Relaxed structures from a DFT study of these cases:
- an O vacancy with added OH near the interface of Si4O5N2 on Si(001)
- an O vacancy near the interface of Si4O5N2 on Si(001)

They can include metastable forms and reference structures, such as a clean host or a free molecule. Learned potentials proposed many of the starting structures, and made any amorphous part.

A periodic cell (H7N22O54Si154, net moment 1 μB), relaxed in r2SCAN:
237
Lattice="11.5491 0 0 0 11.5491 0 -0.5436 -0.5228 28.8671" pbc="T T T"
O 10.906 7.307 0.17
O 0.394 11.348 0.292
O 3.305 11.323 0.32
Si 10.299 11.423 0.492
Si 2.195 3.554 0.636
Si 9.295 3.853 0.588
O 5.153 6.023 0.589
Si 4.573 7.533 0.649
Si 4.948 11.254 0.625
Si 5.204 3.287 0.823
Si 9.46 7.452 1.008
Si 2.273 7.583 1.011
Si 1.845 11.348 1.113
Si 9.56 1.789 1.811
O 5.558 8.072 1.831
Si 5.47 5.236 2.038
Si 1.787 5.518 2.011
Si 9.546 9.585 1.958
Si 5.487 1.458 2.131
Si 1.834 1.826 2.219
Si 9.363 5.524 2.241
Si 5.533 9.662 2.285
Si 1.816 9.418 2.371
Si 7.583 1.716 3.263
Si 11.354 1.854 3.407
Si 7.379 5.605 3.428
Si 11.399 5.553 3.423
Si 7.613 9.651 3.39
Si 3.642 5.553 3.499
Si 11.337 9.449 3.506
Si 3.693 1.721 3.621
Si 3.685 9.559 3.733
Si 7.494 3.643 4.736
Si 7.494 7.609 4.709
Si 7.582 -0.07 4.819
Si 11.355 7.492 4.807
Si 11.365 11.44 4.777
Si 3.697 3.679 4.911
Si 11.377 3.697 4.856
Si 3.695 7.505 4.868
Si 3.64 11.443 5.043
Si 9.408 7.522 6.133
Si 1.745 3.674 6.234
Si 5.641 3.661 6.215
Si 9.415 3.69 6.162
Si 1.734 7.526 6.183
Si 5.635 7.548 6.184
Si 1.668 11.427 6.249
Si 5.654 11.418 6.217
Si 9.481 11.432 6.187
Si 9.42 5.62 7.539
Si 1.711 9.466 7.532
Si 5.615 9.473 7.549
Si 9.45 9.467 7.504
Si 1.726 1.771 7.61
Si 5.626 1.754 7.593
Si 9.459 1.779 7.566
Si 1.746 5.62 7.575
Si 5.649 5.617 7.551
Si 3.681 1.742 8.922
Si 7.542 1.738 8.937
Si 3.699 5.623 8.915
Si 7.535 5.616 8.948
Si 11.356 5.622 8.924
Si 3.649 9.485 8.871
Si 7.542 9.473 8.899
Si 11.361 9.473 8.902
Si 11.368 1.768 8.958
Si -0.17 -0.175 10.31
Si 3.663 -0.18 10.285
Si 7.532 -0.184 10.313
Si -0.169 3.686 10.292
Si 3.689 3.667 10.26
Si 7.528 3.659 10.264
Si -0.167 7.575 10.273
Si 3.664 7.585 10.255
Si 7.535 7.571 10.277
Si 9.44 3.628 11.608
Si 1.775 3.652 11.635
Si 5.61 3.666 11.619
Si 5.589 7.643 11.61
Si 9.467 7.592 11.625
Si 1.767 -0.184 11.688
Si 5.575 -0.184 11.657
Si 9.461 -0.178 11.682
Si 1.754 7.542 11.658
Si 9.484 5.598 12.833
Si 5.55 5.673 12.838
Si 5.576 1.735 13.003
Si 9.448 1.743 13.045
Si 1.766 5.573 12.975
Si 1.75 1.746 13.056
Si 1.808 9.447 13.081
Si 5.616 9.506 13.118
Si 9.459 9.473 13.083
Si 7.526 5.775 14.037
Si -0.213 5.418 14.246
Si 3.711 5.644 14.312
Si -0.186 1.685 14.435
Si 7.49 1.728 14.376
Si 3.69 1.775 14.417
Si -0.139 9.394 14.414
Si 3.709 9.441 14.537
Si 7.561 9.62 14.517
Si 7.348 3.864 15.285
Si -0.102 7.329 15.537
Si 7.527 7.547 15.597
Si 3.661 3.751 15.727
Si -0.178 -0.254 15.819
Si 3.719 -0.116 15.827
Si -0.266 3.588 15.821
Si 3.74 7.445 15.871
Si 7.625 -0.008 16.051
Si 9.082 3.871 16.75
Si 5.643 4.435 16.798
Si 1.741 6.649 16.79
Si 9.496 7.095 16.768
Si 5.779 6.785 16.95
Si 1.736 4.272 16.99
Si 1.736 0.151 17.065
H 1.723 1.65 17.063
Si 5.58 -0.025 17.296
N 9.294 5.449 17.423
Si 9.682 -0.025 17.476
O 8.324 2.772 17.785
O 5.355 10.123 18.192
H 0.056 8.058 18.309
O 1.032 8.257 18.281
N 5.663 1.354 18.426
O 6.063 3.96 18.354
N 9.857 7.663 18.435
O 10.257 1.133 18.528
O 1.988 3.708 18.527
O 6.281 6.96 18.512
O 9.462 10.251 18.471
Si 6.919 2.603 18.604
Si 9.716 6.012 18.954
Si 1.837 0.007 19.42
O 3.315 8.726 19.444
Si 9.371 8.964 19.442
O 11.144 5.453 19.465
Si 4.392 9.958 19.508
N 3.563 -0.067 19.608
Si 4.552 1.346 19.789
Si 1.723 8.515 19.751
Si 7.129 7.046 19.889
Si 10.86 1.379 20.034
N 1.04 1.542 19.978
Si 1.94 3.08 20.021
N 7.786 8.655 20.007
O 7.423 2.309 20.106
N 8.498 5.935 20.125
N 1.206 10.115 20.238
N 3.496 2.552 20.568
O 1.335 7.16 20.647
O 7.521 -0.318 20.798
Si 0.457 5.734 20.816
O 10.363 9.093 20.776
O 5.365 9.661 20.77
O 10.55 0.075 20.933
O 10.146 2.573 20.876
H 6.142 6.813 20.943
O 1.364 4.35 20.964
Si 6.97 9.73 21.051
Si 7.053 1.182 21.233
N 5.373 1.176 21.347
Si -0.159 10.29 21.259
Si 9.022 5.66 21.739
N 10.76 5.894 22.032
H 2.898 0.551 22.084
Si 3.884 1.635 22.072
O 8.626 4.174 22.243
Si 9.261 2.689 22.258
O 8.019 1.648 22.443
O 8.098 6.713 22.551
O 7.271 9.269 22.587
O 0.4 10.461 22.774
Si 7.215 7.821 23.318
O 5.631 7.419 23.372
O 10.196 2.438 23.546
O 3.956 2.065 23.645
Si 10.969 6.182 23.726
H 1.24 4.719 23.759
O 10.819 7.766 24.082
Si 0.98 10.946 24.235
H 7.073 4.402 24.329
N 0.865 5.475 24.318
O 3.221 8.107 24.341
O 2.505 -0.038 24.368
O 9.647 5.558 24.452
Si 4.699 7.518 24.693
O 0.078 0.622 24.763
Si 3.581 1.061 24.915
N 7.834 7.765 24.915
Si 10.46 1.711 24.966
N 7.109 4.97 25.164
N 0.877 9.515 25.16
Si 8.385 6.102 25.318
O 4.907 0.281 25.422
O 4.593 6.034 25.378
Si 10.905 8.78 25.354
O 9.787 9.942 25.421
O 9.172 0.945 25.583
Si 2.197 8.527 25.552
N 5.376 8.625 25.822
O 10.901 2.862 25.995
Si 1.352 5.571 25.975
Si 7.057 8.842 26.034
N 7.265 10.563 26.019
O 3.029 1.976 26.128
Si 5.733 5.155 26.166
O 1.804 7.102 26.219
Si 8.89 11.037 26.234
O 2.482 4.493 26.404
Si 5.926 -0.072 26.654
O 10.868 7.944 26.732
O 2.967 9.4 26.659
N 5.103 3.683 26.792
N 8.871 6.169 26.942
Si 3.407 3.304 27.015
N 0.011 5.288 27.022
Si 4.458 9.108 27.177
O 6.487 1.306 27.298
Si -0.404 3.656 27.371
O 6.294 6.045 27.415
Si 10.457 6.536 27.433
O 7.455 8.392 27.55
O 9.226 11.034 27.824
Si 6.089 2.763 27.925
Si 7.625 6.806 27.949
N 5.105 10.544 27.884
O 0.738 2.84 28.163
O 4.372 7.889 28.217
O 9.929 3.657 28.402
O 7.459 3.444 28.451
H 1.211 7.309 28.524
N 3.198 2.989 28.727

A periodic cell (H7N22O54Si154, charge +1), relaxed in r2SCAN:
237
Lattice="11.5491 0 0 0 11.5491 0 -0.5436 -0.5228 28.8671" pbc="T T T"
O 10.917 7.321 0.146
O 3.313 11.336 0.336
O 0.402 11.352 0.301
Si 10.307 11.425 0.493
Si 2.2 3.563 0.631
Si 9.304 3.859 0.582
O 5.159 6.035 0.597
Si 4.955 11.265 0.638
Si 4.574 7.542 0.664
Si 5.207 3.295 0.82
Si 9.477 7.455 0.997
Si 2.273 7.596 1.017
Si 1.851 11.357 1.123
Si 9.563 1.795 1.807
O 5.544 8.076 1.862
Si 5.475 5.242 2.039
Si 1.789 5.527 2.01
Si 9.553 9.586 1.955
Si 5.489 1.472 2.138
Si 1.836 1.838 2.223
Si 9.372 5.53 2.236
Si 5.534 9.671 2.297
Si 1.821 9.43 2.383
Si 7.587 1.728 3.262
Si 11.353 1.864 3.407
Si 7.386 5.615 3.423
Si 11.403 5.561 3.423
Si 7.619 9.658 3.39
Si 3.644 5.562 3.499
Si 11.337 9.461 3.512
Si 3.694 1.734 3.625
Si 3.688 9.575 3.748
Si 7.496 3.655 4.733
Si 7.494 7.618 4.707
Si 7.581 -0.059 4.817
Si 11.352 7.5 4.806
Si 11.36 11.454 4.782
Si 3.695 3.691 4.913
Si 11.375 3.706 4.856
Si 3.694 7.515 4.87
Si 3.639 -0.088 5.054
Si 9.404 7.532 6.131
Si 9.472 -0.102 6.194
Si 1.742 3.685 6.234
Si 5.641 3.675 6.214
Si 9.411 3.702 6.162
Si 1.731 7.534 6.181
Si 5.635 7.558 6.182
Si 5.658 11.434 6.225
Si 1.663 -0.108 6.253
Si 5.644 5.628 7.55
Si 9.413 5.631 7.537
Si 1.703 9.475 7.526
Si 5.611 9.483 7.548
Si 9.44 9.476 7.503
Si 1.719 1.786 7.614
Si 5.627 1.775 7.601
Si 9.447 1.798 7.573
Si 1.739 5.63 7.573
Si 3.676 1.755 8.922
Si 3.692 5.633 8.91
Si 7.528 5.631 8.949
Si 11.348 5.632 8.919
Si 3.64 9.495 8.862
Si 7.534 9.484 8.904
Si 11.352 9.482 8.894
Si 7.536 1.768 8.961
Si 11.357 1.78 8.958
Si 3.652 7.595 10.245
Si -0.18 -0.168 10.302
Si 3.652 -0.173 10.275
Si 7.526 -0.171 10.314
Si -0.185 3.699 10.289
Si 3.679 3.682 10.261
Si 7.52 3.701 10.299
Si -0.182 7.585 10.264
Si 7.526 7.578 10.283
Si 5.563 -0.173 11.643
Si 1.758 3.651 11.627
Si 5.581 3.686 11.645
Si 9.447 3.654 11.639
Si 1.739 7.558 11.644
Si 9.462 7.607 11.63
Si 5.569 7.662 11.606
Si 1.755 -0.178 11.676
Si 9.457 -0.168 11.678
Si 1.734 5.584 12.949
Si 9.481 5.633 12.871
Si 5.532 5.711 12.861
Si 1.73 1.747 13.045
Si 5.564 1.734 12.998
Si 9.433 1.748 13.043
Si 1.795 9.453 13.07
Si 5.616 9.521 13.106
Si 9.447 9.484 13.083
Si 7.511 5.781 14.061
Si -0.197 5.434 14.291
Si 3.65 5.642 14.317
Si -0.201 1.68 14.425
Si 7.475 1.701 14.369
Si 3.669 1.763 14.397
Si -0.146 9.423 14.408
Si 3.701 9.47 14.512
Si 7.55 9.63 14.515
Si 7.313 3.836 15.259
Si -0.103 7.397 15.606
Si 7.546 7.564 15.603
Si 3.643 3.734 15.709
Si -0.2 -0.245 15.817
Si 3.705 -0.109 15.823
Si 11.245 3.567 15.826
Si 3.793 7.508 15.886
Si 7.615 -0.021 16.059
Si 1.801 6.58 16.638
Si 9.027 3.84 16.744
Si 5.623 4.418 16.791
Si 9.478 7.07 16.822
Si 1.715 4.158 17.003
Si 5.811 6.766 16.958
Si 1.72 0.127 17.057
H 1.706 1.628 17.063
Si 5.566 -0.04 17.287
N 9.203 5.418 17.397
Si 9.667 -0.072 17.487
O 8.279 2.741 17.773
O 5.339 10.085 18.142
O 6.022 3.932 18.337
N 5.634 1.323 18.427
O 10.22 1.105 18.52
O 1.999 3.659 18.53
O 6.238 6.943 18.527
N 9.795 7.576 18.468
O 9.493 10.18 18.452
Si 6.881 2.576 18.609
Si 9.62 5.932 18.957
Si 1.813 -0.081 19.408
O 10.992 5.223 19.431
O 3.293 8.693 19.389
Si 9.385 8.906 19.454
Si 4.387 9.913 19.465
N 3.543 -0.122 19.589
Si 4.525 1.294 19.797
Si 7.095 7.04 19.911
Si 10.836 1.337 20.027
N 1.019 1.477 19.954
Si 1.914 3.012 20.028
N 7.777 8.637 19.999
O 7.384 2.307 20.11
N 8.414 5.881 20.136
O 1.192 7.022 20.176
N 1.171 10.022 20.199
Si 2.001 8.467 20.4
N 3.471 2.499 20.574
Si 0.381 5.652 20.693
O 5.359 9.639 20.735
O 7.509 -0.326 20.769
O 10.326 9.055 20.816
O 10.526 0.021 20.899
O 10.127 2.527 20.873
O 1.317 4.295 20.922
H 6.09 6.844 20.955
Si 6.966 9.72 21.035
Si 7.036 1.164 21.233
N 5.355 1.131 21.346
Si -0.179 10.248 21.255
Si 9.001 5.644 21.74
O 2.418 8.212 21.927
N 10.754 5.904 21.975
H 2.896 0.5 22.092
Si 3.873 1.595 22.083
Si 9.255 2.663 22.263
O 8.637 4.154 22.255
O 8.002 1.632 22.439
O 8.082 6.709 22.547
H 2.965 8.744 22.509
O 7.261 9.272 22.575
O 0.406 10.481 22.757
Si 7.215 7.828 23.319
O 5.625 7.443 23.387
O 10.197 2.405 23.539
O 3.952 2.041 23.646
H 1.475 5.04 23.65
Si 10.979 6.208 23.678
O 10.794 7.799 24.012
Si 0.984 10.938 24.231
H 7.081 4.398 24.322
N 0.861 5.503 24.307
O 2.515 -0.06 24.372
O 9.668 5.581 24.427
O 3.255 8.142 24.399
Si 4.724 7.523 24.731
O 0.091 0.613 24.773
Si 3.585 1.046 24.926
N 7.84 7.77 24.913
Si 10.47 1.701 24.967
N 0.884 9.5 25.146
N 7.121 4.972 25.153
Si 8.4 6.104 25.302
Si 10.901 8.774 25.312
O 4.914 0.27 25.431
O 4.605 6.032 25.386
O 9.793 9.943 25.412
O 9.18 0.943 25.587
Si 2.2 8.534 25.597
N 5.393 8.628 25.855
O 10.904 2.857 25.99
Si 1.359 5.575 25.964
Si 7.075 8.845 26.046
N 7.276 10.564 26.027
O 3.036 1.967 26.134
Si 5.75 5.15 26.166
O 1.844 7.094 26.249
Si 8.902 11.035 26.235
O 2.49 4.49 26.381
Si 5.939 -0.071 26.663
O 10.879 7.919 26.677
O 2.967 9.414 26.699
N 5.112 3.68 26.788
N 8.879 6.158 26.929
Si 3.412 3.306 27.007
N 0.017 5.283 27.001
Si 4.466 9.12 27.202
O 6.5 1.309 27.3
Si -0.397 3.654 27.361
O 6.304 6.042 27.415
Si 10.464 6.53 27.411
O 7.486 8.388 27.555
O 9.241 11.028 27.825
Si 6.097 2.765 27.923
Si 7.641 6.797 27.942
N 5.117 10.556 27.902
O 0.744 2.842 28.16
O 4.39 7.902 28.242
O 9.939 3.664 28.4
O 7.465 3.451 28.451
H 1.208 7.33 28.533
N 3.203 3.002 28.724

A periodic cell (H7N22O54Si154, charge -1), relaxed in r2SCAN:
237
Lattice="11.5491 0 0 0 11.5491 0 -0.5436 -0.5228 28.8671" pbc="T T T"
O 10.916 7.293 0.154
O 0.413 11.344 0.261
O 3.312 11.319 0.295
Si 10.319 11.417 0.492
Si 9.305 3.838 0.565
O 5.159 6.019 0.574
Si 4.58 7.529 0.636
Si 4.952 11.252 0.622
Si 2.206 3.557 0.651
Si 5.205 3.28 0.825
Si 9.474 7.449 1.006
Si 2.283 7.582 1.008
Si 1.856 11.348 1.1
Si 9.567 1.782 1.797
O 5.578 8.076 1.798
Si 5.48 5.234 2.027
Si 1.797 5.52 2.013
Si 9.559 9.584 1.952
Si 5.494 1.452 2.124
Si 1.842 1.822 2.215
Si 9.382 5.511 2.22
Si 5.546 9.66 2.273
Si 1.825 9.422 2.364
Si 7.592 1.718 3.246
Si 11.36 1.851 3.396
Si 7.393 5.603 3.408
Si 11.407 5.557 3.417
Si 7.625 9.65 3.38
Si 3.655 5.555 3.494
Si 11.347 9.451 3.504
Si 3.702 1.722 3.615
Si 3.698 9.559 3.722
Si 7.493 3.645 4.726
Si 7.505 7.607 4.701
Si 7.592 -0.067 4.809
Si 11.378 3.697 4.846
Si 11.357 7.495 4.807
Si 11.37 11.443 4.777
Si 3.7 3.681 4.906
Si 3.7 7.509 4.867
Si 3.651 11.442 5.037
Si 9.412 7.529 6.133
Si 9.483 -0.111 6.186
Si 1.745 3.681 6.225
Si 5.644 3.672 6.209
Si 9.413 3.697 6.151
Si 1.737 7.532 6.181
Si 5.643 7.554 6.177
Si 1.677 11.428 6.245
Si 5.664 11.424 6.212
Si 5.644 5.623 7.54
Si 9.422 5.624 7.529
Si 1.714 9.47 7.53
Si 5.618 9.482 7.541
Si 9.446 9.476 7.5
Si 1.727 1.779 7.6
Si 5.625 1.765 7.583
Si 9.454 1.791 7.558
Si 1.743 5.624 7.564
Si 3.68 1.753 8.914
Si 7.536 1.759 8.934
Si 11.364 1.778 8.947
Si 3.696 5.632 8.909
Si 7.532 5.63 8.938
Si 11.355 5.628 8.917
Si 3.652 9.493 8.871
Si 7.54 9.491 8.901
Si 11.358 9.486 8.898
Si -0.181 -0.158 10.308
Si 3.657 -0.167 10.283
Si 7.52 -0.162 10.315
Si -0.172 3.696 10.289
Si 3.684 3.677 10.257
Si 7.517 3.682 10.268
Si -0.175 7.585 10.264
Si 3.659 7.589 10.253
Si 7.529 7.582 10.27
Si 9.434 3.646 11.606
Si 1.77 3.657 11.626
Si 5.596 3.691 11.623
Si 1.747 7.56 11.638
Si 9.461 7.611 11.613
Si 5.582 7.661 11.597
Si 1.757 -0.165 11.68
Si 5.562 -0.159 11.657
Si 9.451 -0.151 11.679
Si 9.476 5.62 12.829
Si 5.53 5.702 12.844
Si 1.753 5.592 12.948
Si 5.556 1.763 13.009
Si 1.742 1.76 13.056
Si 9.437 1.765 13.053
Si 1.8 9.46 13.059
Si 5.606 9.524 13.103
Si 9.439 9.494 13.07
Si 7.512 5.777 14.044
Si -0.216 5.433 14.24
Si 3.683 5.682 14.316
Si -0.193 1.72 14.444
Si 7.475 1.734 14.382
Si 3.672 1.821 14.433
Si -0.156 9.429 14.389
Si 3.698 9.467 14.521
Si 7.549 9.633 14.517
Si 7.306 3.867 15.293
Si -0.12 7.365 15.505
Si 7.47 7.559 15.59
Si 3.603 3.807 15.748
Si -0.197 -0.232 15.804
Si 3.731 -0.094 15.808
Si -0.267 3.628 15.84
Si 3.705 7.491 15.881
Si 7.626 -0.02 16.049
Si 9.055 3.856 16.736
Si 9.453 7.052 16.67
Si 5.607 4.44 16.807
Si 5.741 6.778 16.946
Si 1.669 6.864 16.922
Si 1.739 0.175 17.016
H 1.705 1.671 17.083
Si 1.696 4.378 17.057
Si 5.585 -0.042 17.286
N 9.265 5.452 17.421
Si 9.679 -0.033 17.461
O 8.312 2.782 17.808
O 1.261 7.854 18.244
O 5.375 10.106 18.199
H 10.962 7.834 18.32
N 5.656 1.331 18.433
O 6.032 3.949 18.364
O 10.23 1.108 18.549
O 6.267 6.962 18.513
N 9.95 7.654 18.451
O 9.515 10.223 18.473
Si 6.897 2.597 18.606
O 1.975 3.718 18.558
Si 9.727 5.947 18.946
Si 1.844 -0.061 19.345
O 11.16 5.422 19.461
O 3.401 8.651 19.506
Si 9.379 8.985 19.481
Si 4.423 9.924 19.517
N 3.56 -0.122 19.615
Si 1.801 8.372 19.687
Si 4.546 1.3 19.787
Si 7.12 7.031 19.877
Si 10.874 1.322 20.035
N 1.051 1.478 19.956
Si 1.934 3.027 20.023
N 7.799 8.638 19.984
O 7.402 2.309 20.113
N 8.512 5.944 20.108
N 1.184 9.981 20.067
N 3.494 2.508 20.568
O 1.366 7.089 20.679
O 7.552 -0.326 20.782
Si 0.468 5.68 20.832
O 10.368 9.039 20.803
O 5.4 9.655 20.784
O 10.607 -0.001 20.926
O 10.158 2.508 20.89
H 6.154 6.802 20.948
O 1.34 4.278 20.99
Si 6.998 9.724 21.045
Si 7.05 1.166 21.226
Si -0.086 10.211 21.205
N 5.371 1.127 21.346
Si 9.026 5.647 21.73
N 10.758 5.866 22.025
H 2.901 0.512 22.089
Si 3.885 1.597 22.071
O 8.62 4.154 22.195
Si 9.255 2.668 22.252
O 8.011 1.63 22.442
O 8.099 6.698 22.535
O 7.317 9.255 22.572
O 0.557 10.386 22.684
Si 7.229 7.812 23.312
O 5.643 7.426 23.355
O 3.958 2.047 23.637
O 10.173 2.46 23.555
Si 10.968 6.164 23.72
H 1.2 4.666 23.764
O 10.819 7.75 24.063
Si 1.019 10.907 24.179
H 7.081 4.378 24.328
N 0.868 5.457 24.3
O 3.232 8.095 24.322
O 2.527 -0.058 24.373
O 9.64 5.541 24.434
O 0.065 0.577 24.622
Si 4.711 7.514 24.682
Si 3.597 1.05 24.917
Si 10.489 1.685 24.939
N 7.843 7.754 24.906
N 0.884 9.495 25.127
N 7.111 4.959 25.154
Si 8.387 6.088 25.315
Si 10.912 8.763 25.339
O 4.929 0.277 25.411
O 4.605 6.028 25.36
O 9.796 9.925 25.408
Si 2.206 8.51 25.533
O 9.212 0.929 25.585
N 5.385 8.623 25.807
O 11.002 2.806 25.966
Si 1.356 5.551 25.962
Si 7.065 8.836 26.027
N 7.28 10.557 26.007
O 3.037 1.963 26.123
Si 5.737 5.146 26.161
O 1.81 7.084 26.193
Si 8.907 11.021 26.234
O 2.488 4.476 26.382
O 2.971 9.39 26.635
Si 5.941 -0.078 26.652
O 10.882 7.92 26.71
N 5.106 3.674 26.782
N 8.877 6.16 26.932
Si 3.412 3.294 27.016
N 0.011 5.263 26.999
Si 4.462 9.104 27.167
O 6.501 1.303 27.287
Si -0.386 3.623 27.35
O 6.303 6.044 27.398
Si 10.465 6.516 27.423
O 7.465 8.384 27.538
O 9.239 11.012 27.819
Si 6.088 2.755 27.928
Si 7.635 6.799 27.948
N 5.111 10.537 27.87
O 0.746 2.839 28.177
O 4.369 7.873 28.188
O 9.9 3.599 28.316
O 7.449 3.453 28.449
H 1.22 7.302 28.517
N 3.202 2.988 28.72

A periodic cell (H7N22O54Si154, charge +1), relaxed in HSE06:
237
Lattice="11.5491 0 0 0 11.5491 0 -0.5436 -0.5228 28.8671" pbc="T T T"
O 10.915 7.305 0.161
O 3.297 11.317 0.341
O 0.388 11.351 0.322
Si 10.296 11.42 0.512
Si 2.191 3.56 0.645
Si 9.296 3.839 0.595
O 5.145 6.03 0.615
Si 4.937 11.249 0.634
Si 4.567 7.538 0.682
Si 5.182 3.291 0.833
Si 9.475 7.451 1.002
Si 2.268 7.586 1.046
Si 1.84 11.351 1.133
Si 9.563 1.787 1.83
O 5.551 8.076 1.862
Si 1.789 5.518 2.034
Si 9.551 9.581 1.97
Si 5.476 1.46 2.139
Si 5.461 5.238 2.053
Si 1.837 1.831 2.233
Si 9.368 5.523 2.239
Si 5.528 9.666 2.3
Si 1.812 9.427 2.397
Si 7.578 1.721 3.267
Si 11.354 1.86 3.421
Si 7.382 5.608 3.429
Si 11.397 5.557 3.433
Si 7.614 9.655 3.396
Si 3.639 5.56 3.517
Si 11.331 9.458 3.527
Si 3.693 1.726 3.636
Si 3.685 9.571 3.753
Si 7.493 3.649 4.737
Si 7.492 7.614 4.709
Si 7.579 -0.062 4.823
Si 11.35 7.497 4.815
Si 11.359 11.452 4.792
Si 3.697 3.686 4.922
Si 11.374 3.704 4.866
Si 3.693 7.514 4.878
Si 3.639 11.455 5.062
Si 9.401 7.531 6.135
Si 9.471 -0.102 6.199
Si 1.743 3.684 6.239
Si 5.643 3.673 6.22
Si 9.409 3.7 6.165
Si 1.73 7.535 6.186
Si 5.636 7.558 6.187
Si 5.658 11.432 6.229
Si 1.663 -0.11 6.26
Si 9.413 5.631 7.539
Si 1.705 9.475 7.532
Si 9.441 9.476 7.506
Si 1.722 1.785 7.617
Si 5.63 1.773 7.603
Si 9.448 1.798 7.576
Si 1.742 5.631 7.576
Si 5.647 5.629 7.552
Si 5.614 9.483 7.552
Si 3.68 1.758 8.922
Si 3.696 5.637 8.911
Si 7.53 5.635 8.95
Si 11.35 5.635 8.918
Si 3.644 9.499 8.864
Si 7.537 9.487 8.906
Si 11.354 9.486 8.896
Si 7.538 1.77 8.96
Si 11.36 1.782 8.958
Si 3.657 7.6 10.246
Si -0.175 -0.163 10.302
Si 3.661 -0.167 10.276
Si 7.532 -0.165 10.312
Si -0.18 3.703 10.285
Si 3.684 3.686 10.257
Si 7.523 3.703 10.293
Si -0.177 7.589 10.264
Si 7.531 7.583 10.284
Si 5.573 -0.164 11.643
Si 1.765 3.659 11.62
Si 5.587 3.694 11.638
Si 9.449 3.659 11.628
Si 1.744 7.565 11.643
Si 9.467 7.616 11.627
Si 5.574 7.673 11.605
Si 1.763 -0.17 11.672
Si 9.462 -0.159 11.675
Si 1.739 5.589 12.944
Si 9.486 5.636 12.856
Si 5.534 5.718 12.853
Si 5.577 1.749 12.994
Si 1.739 1.758 13.037
Si 9.441 1.759 13.037
Si 1.804 9.463 13.065
Si 5.626 9.531 13.105
Si 9.454 9.495 13.078
Si 7.516 5.789 14.044
Si -0.195 5.443 14.277
Si 3.657 5.651 14.315
Si -0.192 1.693 14.414
Si 7.487 1.722 14.365
Si 3.679 1.774 14.385
Si -0.137 9.442 14.397
Si 3.711 9.486 14.505
Si 7.561 9.643 14.514
Si 7.339 3.858 15.262
Si -0.096 7.409 15.576
Si 7.565 7.564 15.583
Si 3.657 3.741 15.702
Si -0.191 -0.226 15.809
Si 3.708 -0.09 15.814
Si -0.293 3.582 15.814
Si 3.826 7.525 15.877
Si 7.618 0.002 16.05
Si 1.83 6.572 16.557
Si 9.051 3.868 16.753
Si 5.637 4.426 16.781
Si 9.498 7.08 16.808
Si 5.84 6.768 16.949
Si 1.726 0.173 17.046
H 1.713 1.677 17.016
Si 1.729 4.16 16.992
Si 5.563 -0.016 17.279
N 9.277 5.435 17.419
Si 9.671 -0.033 17.471
O 8.286 2.763 17.76
O 5.328 10.114 18.126
O 6.03 3.94 18.326
N 5.636 1.345 18.414
N 9.797 7.632 18.437
O 9.469 10.229 18.437
O 10.236 1.141 18.499
O 1.997 3.711 18.534
O 6.292 6.943 18.508
Si 6.89 2.587 18.597
Si 9.691 5.999 18.965
Si 1.817 -0.034 19.397
O 11.108 5.398 19.448
O 3.288 8.731 19.383
Si 9.383 8.952 19.432
Si 4.388 9.946 19.459
N 3.546 -0.087 19.573
Si 4.53 1.322 19.785
N 1.024 1.522 19.939
Si 7.139 7.054 19.895
Si 10.844 1.375 20.009
Si 1.925 3.05 20.028
N 7.789 8.658 19.993
O 7.4 2.297 20.089
N 8.478 5.917 20.135
N 1.155 10.078 20.169
O 1.325 7.095 20.479
Si 2.067 8.593 20.491
N 3.478 2.524 20.565
O 5.375 9.662 20.706
O 7.516 -0.323 20.804
Si 0.439 5.711 20.778
O 10.328 9.095 20.785
O 10.521 0.062 20.872
O 10.139 2.553 20.875
O 1.34 4.323 20.945
H 6.129 6.835 20.933
Si 6.965 9.724 21.036
Si 7.039 1.174 21.225
Si -0.187 10.292 21.228
N 5.359 1.159 21.328
Si 9.018 5.651 21.746
N 10.762 5.901 22.014
O 2.639 8.863 21.953
H 2.894 0.517 22.072
Si 3.875 1.605 22.07
O 8.645 4.162 22.245
Si 9.259 2.671 22.261
O 7.998 1.654 22.429
O 8.082 6.701 22.546
O 7.232 9.246 22.571
H 2.897 8.276 22.673
O 0.349 10.502 22.746
Si 7.198 7.807 23.314
O 5.617 7.393 23.389
O 10.183 2.399 23.55
O 3.96 2.037 23.637
Si 10.964 6.184 23.714
H 1.214 4.707 23.762
O 10.806 7.764 24.071
Si 0.976 10.934 24.203
N 0.861 5.48 24.31
O 2.495 -0.04 24.354
H 7.085 4.372 24.357
O 9.639 5.561 24.429
O 3.234 8.036 24.374
Si 4.727 7.477 24.737
O 0.075 0.595 24.77
Si 3.579 1.043 24.912
N 7.818 7.756 24.911
Si 10.461 1.682 24.973
N 0.887 9.488 25.117
N 7.122 4.954 25.18
Si 8.387 6.099 25.312
Si 10.908 8.769 25.346
O 4.896 0.256 25.428
O 4.616 6.003 25.413
O 9.787 9.922 25.451
O 9.178 0.923 25.603
Si 2.189 8.501 25.566
N 5.375 8.607 25.846
O 10.912 2.836 25.995
Si 1.345 5.551 25.973
Si 7.056 8.833 26.042
N 7.262 10.551 26.035
O 3.043 1.968 26.122
Si 5.758 5.128 26.196
O 1.8 7.079 26.23
Si 8.89 11.02 26.257
O 2.476 4.473 26.39
Si 5.914 -0.088 26.661
O 10.895 7.926 26.718
O 2.964 9.376 26.658
N 5.107 3.666 26.811
N 8.883 6.176 26.931
Si 3.406 3.295 27.013
N 0.005 5.267 27.017
Si 4.451 9.095 27.196
O 6.463 1.287 27.313
Si -0.415 3.637 27.37
O 6.316 6.019 27.442
Si 10.467 6.528 27.427
O 7.459 8.378 27.552
O 9.22 11.022 27.848
Si 6.075 2.74 27.946
Si 7.644 6.798 27.947
N 5.091 10.533 27.895
O 0.715 2.841 28.192
O 4.36 7.891 28.248
O 9.902 3.638 28.381
O 7.44 3.407 28.492
H 1.215 7.301 28.554
N 3.185 2.994 28.727
